Computed values

1. cubic perovskite strontium hafnate: SevenNet-l3i5 (machine-learned potential) volume 14 Å³ per atom
2. monoclinic tungsten diphosphide, shear strain of +1.5% between the [010] and [001] directions: PBEsol density of states within about 0.2 eV of the Fermi level 0.273 states/eV per atom, energy relative to the unstrained cell 0.838 meV/atom, shear stress 1.230 GPa